Relaxed structures from a DFT study of O on Sb's site in Al4Sb3As (P-43m)

They can include metastable forms and reference structures, such as a clean host or a free molecule. Learned potentials proposed many of the starting structures, and made any amorphous part.

A periodic cell (Al24As6OSb17, charge +1), relaxed in r2SCAN+rVV10 with forces of up to 0.13 eV/Å left:
48
Lattice="-6.0351 -6.0351 6.0351 -6.0351 6.0351 6.0351 -6.0351 0 -12.0703" pbc="T T T"
Al -7.495 -1.461 -10.603
Sb -8.898 0.165 -9.042
Al -7.26 1.948 -7.758
Al -10.614 4.535 -7.488
As -6.056 0.189 -6.2
Sb -9.027 -2.94 -6.112
Sb -8.988 3.025 -6.042
As -12.082 -0.17 -5.872
Al -10.313 -4.898 -4.934
Al -7.468 -1.323 -4.675
Al -10.583 1.394 -4.639
Al -4.572 1.431 -4.615
Al -13.297 -1.725 -4.113
Sb -12.032 2.996 -3.063
Sb -9.198 -0.15 -3.017
Sb -15.055 -0.05 -3.002
Sb -2.98 0.017 -3.022
Sb -6.017 2.951 -2.964
O -12.406 -2.643 -2.635
Al -11.035 -1.692 -1.686
Al -4.577 -1.464 -1.495
Al -13.494 1.435 -1.466
Al -7.572 1.364 -1.467
Al -10.673 4.589 -1.432
Sb -9.203 -3.006 -0.144
As -12.079 -0.067 -0.057
As -6.049 -0.035 -0.046
Sb -9.059 3.019 -0.01
Al -7.548 -1.474 1.344
Al -10.6 1.387 1.404
Al -4.576 1.396 1.407
Al -13.469 -1.464 1.48
Al -7.454 4.548 1.475
Sb -5.989 -2.974 2.941
Sb -12.063 3.043 2.903
Sb -9.052 -0.061 3.024
Sb -6.029 2.91 3.048
Sb -15.07 -0.019 3.068
Al -4.564 -1.338 4.542
Al -7.45 -4.508 4.553
Al -13.488 1.511 4.571
Al -10.561 -1.496 4.673
Al -7.472 1.322 4.678
As -12.071 -0.013 6.027
Sb -9.041 3.005 6.016
As -6.083 5.993 5.972
Sb -8.904 -3.02 6.199
Al -10.584 1.406 7.452

A periodic cell (Al24As6OSb17, charge -3), relaxed in r2SCAN+rVV10 with forces of up to 0.14 eV/Å left:
48
Lattice="-6.0351 -6.0351 6.0351 -6.0351 6.0351 6.0351 -6.0351 0 -12.0703" pbc="T T T"
Sb -8.852 0.19 -8.961
Al -10.56 -1.301 -7.511
As -6.09 0.095 -6.12
Sb -8.961 2.962 -6.122
As -12.073 -0.076 -5.951
Sb -9.239 -3.013 -5.948
Al -7.583 -1.355 -4.619
Al -10.589 1.44 -4.615
Al -4.607 1.486 -4.65
Al -10.991 -4.568 -4.534
Al -12.777 -1.866 -3.988
O -12.336 -3.755 -3.669
Sb -6.088 -2.986 -3.068
Sb -14.982 -0.156 -3.068
Sb -3.028 0.046 -3.041
Sb -12.117 2.986 -3.002
Sb -9.215 -0.098 -2.918
Al -12.846 -3.977 -1.809
Al -11.337 -1.681 -1.664
Al -4.599 -1.449 -1.471
Al -7.515 1.405 -1.5
Al -7.559 -4.534 -1.439
Al -16.613 -1.47 -1.442
Al -13.668 1.456 -1.407
Al -10.691 4.577 -1.399
Sb -9.195 -2.913 -0.134
As -12.181 0.028 0.022
As -6.014 0.019 -0.005
Sb -9.05 3.004 -0.001
Al -7.51 -1.48 1.381
Al -10.655 1.43 1.436
Al -4.477 1.436 1.438
Al -13.637 -1.4 1.469
Al -1.504 -1.437 1.476
Al -7.469 4.577 1.462
Sb -12.071 -2.971 3.04
Sb -5.985 -2.975 3.001
Sb -9.048 -0.008 3.018
Sb -15.253 0.076 3.03
Sb -6.01 2.976 3.01
Al -7.5 -4.53 4.596
Al -7.434 1.395 4.634
Al -10.538 -1.486 4.682
As -12.086 0.012 6.025
Sb -9.074 2.99 6.032
As -6.093 5.965 5.968
Sb -8.846 -2.925 6.231
Al -10.585 1.372 7.532

A periodic cell (Al24As6OSb17, charge -2, atomic moments summing to 0.4 μB), relaxed in r2SCAN+rVV10 with forces of up to 0.24 eV/Å left:
48
Lattice="-6.0351 -6.0351 6.0351 -6.0351 6.0351 6.0351 -6.0351 0 -12.0703" pbc="T T T"
Sb -8.825 0.204 -9.101
Al -10.504 -1.283 -7.57
Al -7.267 1.82 -7.494
Sb -9.08 -3.023 -6.147
As -6.071 0.076 -6.075
As -12.075 -0.141 -6.015
Sb -9.094 3.015 -5.996
Al -11.009 -4.284 -4.722
Al -7.569 -1.438 -4.659
Al -10.673 1.364 -4.638
Al -4.611 1.446 -4.576
Al -12.666 -2.241 -4.043
Sb -14.828 -0.269 -3.174
Sb -6.059 -3.009 -3.084
Sb -2.997 -0.002 -3.058
Sb -12.08 3.008 -3.058
Sb -9.259 -0.185 -2.985
Sb -6.091 3.034 -3.005
O -12.331 -2.814 -2.122
Al -11.035 -1.703 -1.472
Al -4.563 -1.487 -1.49
Al -13.578 1.396 -1.531
Al -7.572 1.353 -1.512
Al -10.657 4.64 -1.503
Sb -9.142 -3.016 -0.055
As -6.021 -0.02 -0.059
Sb -9.075 3.025 -0.065
As -12.154 -0.015 0.004
Al -4.502 1.463 1.328
Al -7.477 -1.475 1.387
Al -10.631 1.423 1.399
Al -7.453 4.569 1.396
Al -13.658 -1.361 1.511
Sb -5.914 -2.998 2.941
Sb -15.303 0.213 2.93
Sb -5.998 2.973 2.938
Sb -9.036 -0.014 2.985
Al -7.453 -4.547 4.525
Al -13.568 1.449 4.535
Al -10.54 -1.507 4.633
Al -7.378 1.38 4.58
As -12.055 0.005 5.985
Sb -9.007 2.981 6.002
Sb -8.837 -2.963 6.138
Al -7.427 4.627 7.4
Al -10.487 1.319 7.495
Al -10.544 -1.445 10.506
As -12.03 -0.028 11.913

A periodic cell (Al24As6OSb17, atomic moments summing to 0.3 μB), relaxed in r2SCAN+rVV10 with forces of up to 0.13 eV/Å left:
48
Lattice="-6.0351 -6.0351 6.0351 -6.0351 6.0351 6.0351 -6.0351 0 -12.0703" pbc="T T T"
Sb -8.873 0.156 -9.061
Al -7.188 1.915 -7.789
Al -10.536 -1.36 -7.516
Al -10.57 4.544 -7.496
As -6.053 0.16 -6.2
Sb -9.075 -3.022 -6.065
Sb -8.96 2.985 -6.077
As -12.048 -0.173 -5.896
Al -7.503 -1.363 -4.709
Al -10.744 -4.575 -4.639
Al -10.574 1.405 -4.637
Al -4.588 1.433 -4.618
Al -13.201 -1.782 -4.137
Sb -12.037 3.002 -3.061
Sb -9.183 -0.152 -3.02
Sb -14.997 -0.093 -3.046
Sb -2.989 0.011 -3.035
Sb -6.041 2.969 -2.982
O -12.385 -2.589 -2.572
Al -11.016 -1.659 -1.645
Al -4.577 -1.479 -1.5
Al -13.517 1.437 -1.465
Al -7.56 1.357 -1.47
Al -10.634 4.61 -1.467
Sb -9.19 -3.009 -0.133
As -12.088 -0.046 -0.04
As -6.036 -0.041 -0.043
Sb -9.06 3.011 -0.019
Al -7.526 -1.491 1.359
Al -10.607 1.398 1.416
Al -4.555 1.4 1.4
Al -13.521 -1.442 1.467
Al -7.454 4.534 1.468
Sb -12.088 3.036 2.915
Sb -5.969 -2.995 2.959
Sb -9.046 -0.062 3.021
Sb -15.138 0.045 2.975
Sb -6.005 2.917 3.045
Al -13.53 1.466 4.549
Al -7.438 -4.555 4.563
Al -10.564 -1.507 4.667
Al -7.451 1.32 4.667
As -12.074 -0.017 6.022
Sb -9.037 2.99 6.01
As -6.032 5.986 5.957
Sb -8.886 -3.02 6.18
Al -10.569 1.385 7.457
Al -7.468 4.583 7.457

A periodic cell (Al24As6OSb17, charge -1), relaxed in r2SCAN+rVV10 with forces of up to 0.27 eV/Å left:
48
Lattice="-6.0351 -6.0351 6.0351 -6.0351 6.0351 6.0351 -6.0351 0 -12.0703" pbc="T T T"
Sb -8.77 0.272 -9.103
Al -10.392 -1.305 -7.62
Al -7.177 1.818 -7.43
Sb -9.051 -3.038 -6.126
As -6.073 0.039 -6.027
Sb -9.082 3.017 -5.999
Al -11.116 -4.041 -4.692
Al -12.986 -1.978 -4.711
Al -13.437 4.665 -4.664
Al -7.546 -1.453 -4.622
Al -10.631 1.383 -4.593
Al -4.626 1.462 -4.57
Sb -14.784 -0.297 -3.197
Sb -3.013 -0.024 -3.07
Sb -12.076 3.025 -3.057
Sb -6.194 3.039 -3.058
Sb -6.059 -3.024 -3.042
Sb -9.27 -0.233 -2.969
O -12.073 -2.999 -1.911
Al -4.569 -1.476 -1.467
Al -16.558 -1.411 -1.514
Al -7.597 1.338 -1.507
Al -13.529 1.376 -1.529
Al -10.661 4.677 -1.504
Al -10.957 -1.772 -1.359
Sb -9.083 3.038 -0.089
Sb -9.057 -3.009 0.043
As -12.134 -0.018 0.018
As -6.011 0.011 -0.041
Al -7.403 -1.468 1.427
Al -10.631 1.452 1.397
Al -4.504 1.49 1.363
Al -7.465 4.559 1.38
Al -13.731 -1.284 1.499
Sb -15.397 0.322 2.915
Sb -5.844 -3.022 2.953
Sb -9.031 -0.009 2.967
Sb -5.989 3.019 2.978
Al -7.438 -4.576 4.467
Al -10.659 -1.461 4.517
Al -7.43 1.415 4.562
Al -13.595 1.453 4.56
Sb -8.996 -2.988 5.913
As -5.949 -0.075 5.95
As -12.063 0.01 5.982
Sb -8.99 3.015 6.022
Al -10.451 1.305 7.455
As -12.009 0.073 11.965

A periodic cell (Al24As6OSb17, charge -1), relaxed in r2SCAN+rVV10 with forces of up to 0.23 eV/Å left:
48
Lattice="-6.0351 -6.0351 6.0351 -6.0351 6.0351 6.0351 -6.0351 0 -12.0703" pbc="T T T"
Sb -9.069 -0.057 -9.031
Al -7.219 1.468 -7.904
Sb -8.82 3.01 -6.226
As -6.05 0.052 -6.132
Sb -9.292 -3.035 -5.85
As -12.054 -0.04 -5.883
Al -10.503 1.52 -4.688
Al -7.558 -1.381 -4.646
Al -11.011 -4.592 -4.299
Al -12.913 -1.663 -3.881
O -12.273 -3.901 -3.221
Sb -6.086 -2.97 -3.05
Sb -15.007 -0.033 -3.019
Sb -9.034 0.093 -3.019
Sb -3.043 0.09 -3.032
Sb -12.072 3.002 -3.018
Al -11.038 -1.289 -1.859
Al -7.56 -4.548 -1.462
Al -4.608 -1.412 -1.482
Al -16.591 -1.404 -1.415
Al -13.653 1.528 -1.356
Al -7.453 1.497 -1.431
Al -10.614 4.556 -1.424
Sb -9.284 -2.883 -0.24
As -6.021 0.034 0.008
As -0.038 -0.022 0.02
As -12.097 0.099 -0.003
Sb -9.026 3.031 0.058
Al -7.578 -1.456 1.344
Al -10.65 -4.51 1.377
Al -13.495 -1.394 1.432
Al -10.62 1.464 1.484
Al -4.526 1.468 1.466
Al -7.46 4.615 1.514
Sb -6.087 -3.005 2.98
Sb -15.162 0.005 3.004
Sb -9.033 -0.007 3.046
Sb -12.006 -2.94 3.078
Sb -5.998 3.013 3.081
Al -7.509 -4.539 4.648
Al -4.658 -1.431 4.636
Al -10.492 -1.45 4.745
Al -7.436 1.39 4.66
As -12.087 0.033 6.046
Sb -9.083 3.001 5.989
Sb -8.8 -2.921 6.326
Al -10.598 1.432 7.504
Al -7.522 4.542 7.47

A periodic cell (Al24As6OSb17, charge -3), relaxed in r2SCAN+rVV10 with forces of up to 0.25 eV/Å left:
48
Lattice="-6.0351 -6.0351 6.0351 -6.0351 6.0351 6.0351 -6.0351 0 -12.0703" pbc="T T T"
Sb -8.898 0.152 -9.066
Al -6.75 1.744 -8.005
Al -10.504 -1.369 -7.551
Sb -8.908 2.931 -6.198
As -6.061 0.045 -6.141
Sb -9.246 -3.087 -5.952
Al -12.966 -1.887 -4.671
Al -7.578 -1.419 -4.708
Al -10.587 1.5 -4.688
Al -4.615 1.417 -4.642
Al -11.422 -4.242 -4.313
Sb -6.082 -2.961 -3.064
Sb -14.823 -0.236 -3.138
Sb -3.027 -0.031 -3.085
Sb -6.101 3.002 -3.083
Sb -9.237 -0.128 -3.024
Sb -12.089 3.025 -3.049
O -12.048 -2.721 -1.744
Al -4.591 -1.465 -1.472
Al -16.546 -1.432 -1.451
Al -7.559 1.362 -1.532
Al -10.61 4.63 -1.502
Al -13.605 1.459 -1.446
Al -10.86 -1.572 -1.299
Sb -9.042 3.011 -0.065
Sb -9.027 -3.03 -0.004
As -6.035 0.002 -0.033
As -12.12 0.082 0.063
Al -7.427 -1.492 1.429
Al -13.659 -1.399 1.431
Al -1.443 -1.399 1.389
Al -4.534 1.442 1.396
Al -10.622 1.495 1.446
Al -7.454 4.576 1.378
Sb -15.244 0.156 2.914
Sb -5.926 -3.057 2.981
Sb -9.036 -0.011 2.977
Sb -5.987 3.05 2.962
Al -7.485 -4.608 4.511
Al -10.633 -1.498 4.535
Al -13.554 1.414 4.506
Al -7.437 1.466 4.524
As -5.997 0.025 5.939
As -6.03 -6.008 5.963
Sb -9.014 -3.006 5.978
As -12.043 0.006 5.98
Sb -9.041 2.996 6.002
Al -10.477 1.314 7.487

A periodic cell (Al24As6OSb17, charge -2, atomic moments summing to 0.3 μB), relaxed in r2SCAN+rVV10 with forces of up to 0.28 eV/Å left:
48
Lattice="-6.0351 -6.0351 6.0351 -6.0351 6.0351 6.0351 -6.0351 0 -12.0703" pbc="T T T"
Sb -8.778 0.247 -9.101
Al -10.418 -1.308 -7.604
Al -7.163 1.809 -7.449
Sb -9.13 -3.047 -6.07
As -6.07 0.024 -6.037
Sb -9.065 3.033 -6.015
Al -12.961 -1.903 -4.666
Al -11.218 -4.095 -4.553
Al -7.57 -1.454 -4.636
Al -10.644 1.41 -4.619
Al -4.603 1.432 -4.584
Sb -14.818 -0.257 -3.18
Sb -6.058 -3.011 -3.063
Sb -2.995 -0.031 -3.079
Sb -6.138 3.012 -3.06
Sb -9.276 -0.202 -2.979
Sb -12.091 3.024 -3.047
O -12.066 -2.978 -1.852
Al -4.567 -1.479 -1.488
Al -7.581 1.342 -1.517
Al -13.577 1.405 -1.495
Al -10.645 4.662 -1.508
Al -10.943 -1.752 -1.343
Sb -9.071 3.027 -0.089
Sb -9.041 -3.033 0.023
As -12.14 -0.006 0.019
As -6.009 -0.005 -0.049
Al -4.496 1.472 1.349
Al -7.423 -1.468 1.42
Al -10.632 1.452 1.393
Al -7.455 4.567 1.363
Al -13.692 -1.312 1.522
Sb -15.34 0.275 2.928
Sb -5.985 3.014 2.923
Sb -5.873 -3.007 2.951
Sb -9.036 0 2.963
Al -7.434 -4.584 4.476
Al -10.631 -1.479 4.528
Al -13.564 1.427 4.533
Al -7.426 1.458 4.52
Sb -8.972 -2.989 5.938
As -5.973 -0.014 5.913
As -12.046 0.008 5.979
Sb -8.999 3.02 6.01
Al -7.399 4.666 7.393
Al -10.465 1.326 7.467
Al -10.543 -1.428 10.531
As -11.999 0.047 11.945

A periodic cell (Al24As6OSb17, atomic moments summing to 0.3 μB), relaxed in r2SCAN+rVV10 with forces of up to 0.33 eV/Å left:
48
Lattice="-6.0351 -6.0351 6.0351 -6.0351 6.0351 6.0351 -6.0351 0 -12.0703" pbc="T T T"
Al -7.448 -1.405 -10.651
Sb -8.814 0.235 -9.073
Al -10.456 -1.325 -7.613
Al -7.15 1.831 -7.509
Sb -9.027 -2.975 -6.118
As -6.047 0.074 -6.05
Sb -9.032 3.02 -6.033
Al -10.778 -4.393 -4.709
Al -13.297 -1.624 -4.711
Al -7.516 -1.397 -4.607
Al -10.587 1.414 -4.596
Al -4.595 1.46 -4.572
Sb -14.933 -0.147 -3.105
Sb -2.999 -0.005 -3.057
Sb -9.243 -0.194 -2.968
Sb -12.06 3.017 -3.047
Sb -6.138 3.008 -3.029
O -12.067 -2.996 -2.109
Al -10.949 -1.798 -1.452
Al -16.6 -1.464 -1.491
Al -4.567 -1.465 -1.485
Al -13.504 1.4 -1.488
Al -7.584 1.355 -1.487
Al -10.663 4.631 -1.461
Sb -9.076 3.018 -0.053
Sb -9.075 -3.016 0.003
As -12.108 -0.057 -0.013
As -6.018 -0.005 -0.042
Al -7.457 -1.455 1.403
Al -10.633 1.424 1.398
Al -4.534 1.449 1.4
Al -7.484 4.572 1.393
Al -13.637 -1.358 1.482
Sb -5.913 -2.992 2.951
Sb -9.045 -0.013 2.979
Sb -15.251 0.17 2.997
Sb -12.076 3.024 2.968
Sb -6.01 3.017 2.964
Al -7.435 -4.566 4.481
Al -10.644 -1.457 4.535
Al -7.465 1.442 4.545
Al -13.542 1.481 4.569
Sb -9.016 -3.035 5.947
As -12.065 0.001 5.993
As -5.95 -0.007 5.951
Sb -9.008 3.024 6.017
Al -10.53 1.381 7.438
As -12.061 0.017 11.978

A periodic cell (Al24As6OSb17, charge -1), relaxed in r2SCAN+rVV10 with forces of up to 0.17 eV/Å left:
48
Lattice="-6.0351 -6.0351 6.0351 -6.0351 6.0351 6.0351 -6.0351 0 -12.0703" pbc="T T T"
Sb -8.822 0.218 -9.099
Al -10.474 -1.319 -7.577
Al -7.244 1.895 -7.567
Sb -9.028 -3.025 -6.166
As -6.073 0.12 -6.12
As -12.023 -0.199 -5.963
Sb -9.058 3.021 -6.005
Al -10.986 -4.222 -4.768
Al -7.539 -1.418 -4.676
Al -10.629 1.372 -4.627
Al -4.629 1.449 -4.575
Al -12.818 -2.266 -4.172
Sb -14.809 -0.286 -3.153
Sb -6.06 -3.006 -3.074
Sb -3.015 -0.008 -3.055
Sb -12.052 3.01 -3.063
Sb -9.241 -0.195 -2.996
Sb -6.125 3.019 -2.997
O -12.347 -2.697 -2.261
Al -11.022 -1.694 -1.476
Al -4.569 -1.486 -1.477
Al -16.572 -1.445 -1.525
Al -7.59 1.343 -1.487
Al -13.526 1.385 -1.534
Al -10.649 4.659 -1.507
Sb -9.082 3.031 -0.056
Sb -9.154 -3.021 -0.044
As -12.126 -0.018 0.012
As -6.035 -0.029 -0.042
Al -7.477 -1.494 1.396
Al -10.617 1.429 1.424
Al -4.531 1.449 1.358
Al -7.463 4.541 1.433
Al -13.655 -1.344 1.512
Sb -5.901 -3.03 2.942
Sb -15.319 0.241 2.913
Sb -9.035 -0.037 3.007
Sb -6.004 2.944 3.013
Al -7.463 -4.561 4.512
Al -13.579 1.454 4.548
Al -10.58 -1.505 4.627
Al -7.412 1.327 4.651
As -12.066 -0.009 6.007
Sb -9.005 2.989 6.023
Sb -8.894 -2.999 6.104
Al -7.417 4.63 7.418
Al -10.469 1.304 7.479
As -12.034 0.001 11.932

A periodic cell (Al24As6OSb17, charge -2, atomic moments summing to 0.3 μB), relaxed in r2SCAN+rVV10 with forces of up to 0.18 eV/Å left:
48
Lattice="-6.0351 -6.0351 6.0351 -6.0351 6.0351 6.0351 -6.0351 0 -12.0703" pbc="T T T"
Sb -8.891 0.122 -9.06
Al -6.926 1.88 -7.996
Al -10.521 -1.394 -7.532
As -6.077 0.1 -6.179
Sb -8.864 2.948 -6.197
Sb -9.155 -3.09 -6.021
As -12.004 -0.149 -5.941
Al -7.542 -1.418 -4.717
Al -10.527 1.448 -4.699
Al -4.642 1.419 -4.621
Al -11.217 -4.34 -4.502
Al -12.846 -2.072 -4.213
Sb -6.081 -2.992 -3.064
Sb -14.862 -0.219 -3.132
Sb -3.037 -0.014 -3.054
Sb -12.036 2.989 -3.072
Sb -9.168 -0.112 -3.025
Sb -6.085 3.009 -3.011
O -12.276 -2.393 -2.361
Al -16.545 -1.459 -1.478
Al -10.961 -1.51 -1.499
Al -4.592 -1.486 -1.469
Al -13.567 1.436 -1.482
Al -7.548 1.37 -1.479
Al -10.631 4.621 -1.489
Sb -9.178 -3.016 -0.09
As -12.112 0.045 0.044
As -6.05 -0.037 -0.019
Sb -9.063 3.009 -0.027
Al -7.507 -1.52 1.397
Al -4.544 1.4 1.408
Al -13.619 -1.402 1.455
Al -10.61 1.447 1.472
Al -7.464 4.532 1.458
Sb -15.273 0.136 2.907
Sb -5.969 -3.063 2.975
Sb -9.036 -0.055 3.031
Sb -5.997 2.949 3.039
Al -13.591 1.425 4.524
Al -7.491 -4.601 4.561
Al -10.581 -1.528 4.651
Al -7.419 1.336 4.658
As -6.033 5.985 5.948
As -12.085 -0.024 6.012
Sb -9.048 2.963 6.018
Sb -8.914 -3.015 6.153
Al -7.474 4.581 7.441
Al -10.524 1.313 7.493

A periodic cell (Al24As6OSb17, atomic moments summing to 0.3 μB), relaxed in r2SCAN+rVV10 with forces of up to 0.33 eV/Å left:
48
Lattice="-6.0351 -6.0351 6.0351 -6.0351 6.0351 6.0351 -6.0351 0 -12.0703" pbc="T T T"
Sb -8.812 0.237 -9.079
Al -10.457 -1.317 -7.612
Al -7.154 1.833 -7.531
Sb -9.041 -2.979 -6.117
As -11.986 -0.022 -6.103
As -6.052 0.08 -6.06
Sb -9.026 3.016 -6.03
Al -10.816 -4.353 -4.679
Al -13.246 -1.679 -4.671
Al -7.516 -1.399 -4.62
Al -10.592 1.415 -4.593
Al -4.599 1.46 -4.572
Sb -14.91 -0.162 -3.107
Sb -3.002 -0.009 -3.057
Sb -9.248 -0.203 -2.975
Sb -12.063 3.025 -3.047
Sb -6.136 3.011 -3.022
O -12.086 -2.992 -2.164
Al -10.964 -1.801 -1.479
Al -16.59 -1.453 -1.482
Al -4.574 -1.465 -1.483
Al -7.589 1.349 -1.488
Al -13.505 1.403 -1.486
Al -10.66 4.635 -1.46
Sb -9.073 3.021 -0.053
Sb -9.09 -3.012 -0.005
As -12.108 -0.061 -0.021
As -6.022 -0.002 -0.039
Al -7.457 -1.46 1.402
Al -1.411 -1.403 1.412
Al -10.631 1.422 1.391
Al -4.536 1.452 1.397
Al -7.475 4.571 1.399
Al -13.638 -1.351 1.486
Sb -5.904 -2.995 2.946
Sb -9.044 -0.013 2.977
Sb -15.264 0.185 2.992
Sb -12.077 3.023 2.962
Sb -6.006 3.014 2.98
Al -7.431 -4.567 4.479
Al -10.638 -1.455 4.549
Al -7.465 1.434 4.556
Al -13.545 1.484 4.57
Sb -9.001 -3.036 5.958
As -12.065 0.007 5.996
Sb -9.012 3.026 6.015
Al -10.515 1.369 7.442
As -12.054 0.032 11.989

A periodic cell (Al48As12OSb35, charge +1), relaxed in r2SCAN+rVV10:
96
Lattice="6.0351 12.0703 6.0351 6.0351 6.0351 -12.0703 -6.0351 12.0703 -6.0351" pbc="T T T"
Sb 0.007 15.079 -15.087
Sb 3.017 18.086 -15.048
Al 1.398 16.675 -13.496
Al 4.56 19.61 -13.504
Al 4.482 25.504 -13.508
Al 4.604 13.45 -13.429
As -0.014 18.304 -12.209
Sb 2.854 21.165 -12.189
As 0.028 12.055 -12.068
Sb -2.982 15.105 -12.084
Sb 3.024 15.111 -12.071
As 6.002 18.141 -12.065
As 6.006 24.13 -12.066
Sb 3.187 9.075 -11.904
As 6.018 11.946 -11.882
Al -1.429 16.759 -10.71
Al 4.519 22.685 -10.663
Al 1.484 13.499 -10.636
Al 7.478 13.526 -10.609
Al 4.573 16.685 -10.603
Al 1.442 19.576 -10.625
Al 7.475 19.581 -10.625
Al 7.479 25.565 -10.61
Al 4.797 10.391 -10.112
Sb 3.202 6.226 -9.056
Sb 0.007 15.12 -9.107
Sb 3.003 24.141 -9.056
Sb 0.03 9.064 -9.048
Sb 8.872 11.938 -9.024
Sb 3.047 12.063 -9.004
Sb 6.025 15.107 -9.048
Sb 2.997 18.132 -9.041
Sb 9.039 18.138 -9.042
Sb 6.042 21.153 -9.042
O 5.689 9.468 -8.639
Al 4.805 8.012 -7.733
Al 7.043 10.426 -7.682
Al -1.45 13.515 -7.528
Al 4.559 13.572 -7.452
Al 1.421 16.674 -7.479
Al 7.472 16.679 -7.482
Al 4.587 19.575 -7.482
Al 1.438 22.704 -7.472
Al 4.602 25.57 -7.488
Al 1.426 10.662 -7.449
Al 7.573 22.681 -7.418
As 0.044 6.046 -6.062
Sb 3.052 9.112 -6.054
As 5.979 12.049 -6.068
Sb -3.019 15.129 -6.063
As -0.029 12.094 -6.011
Sb 2.996 15.134 -6.011
Sb 9.034 15.098 -6.037
As -0.04 18.11 -6.029
As 6.041 18.132 -6.032
Sb 3.007 21.129 -6.029
Al -4.326 13.189 -4.919
Al 1.491 7.483 -4.616
Al -1.444 10.583 -4.583
Al 1.439 13.544 -4.575
Al 7.476 13.494 -4.62
Al 10.621 16.644 -4.57
Al 4.6 16.685 -4.577
Al 1.438 19.543 -4.596
Al 7.514 19.561 -4.596
Al 4.607 22.678 -4.594
Al 4.56 10.669 -4.545
Al -1.473 16.678 -4.547
Sb 0.011 3.034 -3.028
Sb -2.986 6.03 -3.004
Sb 3.025 6.042 -3.006
Sb 0.025 9.02 -2.983
Sb 6.024 9.073 -3.012
Sb 3.019 12.135 -2.983
Sb -0.009 15.11 -3.007
Sb 6.111 15.148 -3.033
Sb 3.018 18.12 -3.014
Sb -0.088 21.044 -3.037
Sb 3.008 24.117 -3.041
Al 7.613 16.752 -1.477
Al 4.61 19.556 -1.461
Al 1.447 22.591 -1.521
Al 1.401 4.62 -1.435
Al 4.57 7.518 -1.437
Al 1.437 10.665 -1.437
Al 4.63 13.588 -1.443
Al 1.446 16.677 -1.442
As -0.027 24.059 -0.085
Sb 2.994 9.083 0.015
As 6.037 12.095 0.006
Sb 3.022 15.117 0.003
Sb 3.017 21.093 -0.002
Al 7.498 13.541 1.438
Al 4.615 16.68 1.429
Al 4.576 10.652 1.457
Al 4.589 13.554 4.576

A periodic cell (Al48As12OSb35, charge -1), relaxed in r2SCAN+rVV10 with forces of up to 0.13 eV/Å left:
96
Lattice="6.0351 12.0703 6.0351 6.0351 6.0351 -12.0703 -6.0351 12.0703 -6.0351" pbc="T T T"
Al 0.963 20.063 -16.727
Sb 2.759 18.379 -15.208
Sb 0.026 15.122 -15.1
Al 1.485 16.727 -13.55
Al 4.503 19.547 -13.553
Al 4.459 25.484 -13.527
Sb 3.069 9.05 -12.094
As 0.052 12.066 -12.063
Sb -2.973 15.107 -12.075
Sb 3.035 15.099 -12.094
As 5.976 18.104 -12.088
As 6.02 24.14 -12.075
As 0.065 18.132 -12.04
Sb 3.032 21.112 -12.014
Al 5.102 10.102 -10.677
Al 1.62 13.397 -10.604
Al 7.473 13.438 -10.606
Al -1.365 16.643 -10.63
Al 4.585 16.638 -10.597
Al 1.505 19.527 -10.551
Al 4.601 22.697 -10.599
Sb 3.298 11.8 -9.166
Sb 0.052 9.057 -9.059
Sb 0.085 15.008 -9.064
Sb 3.271 6.26 -8.982
Sb 8.829 11.852 -8.959
Sb 6.036 15.049 -9.045
Sb 3.041 18.069 -8.972
Sb 0.017 21.126 -9.032
Sb 6.056 21.119 -9.034
Sb 3.049 24.159 -9.024
O 6.052 9.056 -7.878
Al 1.527 10.647 -7.513
Al 4.589 13.43 -7.501
Al -1.448 13.505 -7.486
Al 7.482 16.639 -7.49
Al 1.47 22.696 -7.473
Al 7.532 22.699 -7.485
Al 4.647 25.609 -7.476
Al 4.929 7.829 -7.375
Al 7.169 10.284 -7.359
Al 1.443 16.611 -7.431
Al 4.621 19.545 -7.441
As 0.035 6.063 -6.054
Sb -3.02 9.085 -6.05
Sb -3.029 15.088 -6.06
Sb 3.033 9.091 -6.001
As 0.02 12.073 -6.048
As 6.026 12.052 -5.979
Sb 3.046 15.034 -6.022
Sb 9.06 15.102 -6.016
As -0.024 18.083 -6.005
As 6.086 18.101 -5.999
Sb 3.026 21.117 -6.015
Al 1.436 7.536 -4.589
Al -1.572 10.768 -4.578
Al 1.437 13.518 -4.56
Al 7.498 13.519 -4.571
Al 4.619 16.639 -4.583
Al -1.521 16.656 -4.559
Al 10.644 16.72 -4.594
Al 1.435 19.546 -4.575
Al 7.578 19.556 -4.573
Al 4.622 22.686 -4.59
Al 4.562 10.657 -4.516
Sb 3.06 6.054 -3.076
Sb 0.01 3.022 -3.029
Sb -2.998 6.055 -3.045
Sb -0.068 9.128 -3.036
Sb -0.028 15.094 -3.008
Sb 6.13 15.156 -2.98
Sb 3.032 18.1 -3.023
Sb -0.078 21.062 -3.002
Sb 3.015 24.118 -3.033
Sb 3.016 12.111 -2.944
Al 1.51 4.616 -1.505
Al 1.443 16.66 -1.452
Al 7.642 16.79 -1.465
Al 4.606 19.579 -1.46
Al 1.401 22.691 -1.462
Al -1.423 7.471 -1.442
Al 4.595 7.475 -1.444
Al 1.426 10.62 -1.421
Al 4.635 13.572 -1.426
As 0.031 5.976 -0.031
Sb 2.991 9.005 0.008
As 6.054 12.071 0.007
Sb 3.02 15.108 0.008
Al 4.58 10.593 1.419
Al 1.414 13.517 1.409
Al 7.504 13.536 1.438
Al 4.621 16.673 1.431
Al 1.448 19.573 1.427
Sb 2.976 12.038 2.947
Al 4.538 13.484 4.507
As 6.012 12.125 5.992
